First-principles data

SrCaAg2AsP (P-3m1), +3% biaxial strain in the (0001) plane | PBEsol0 | calculated band gap: 1.0 eV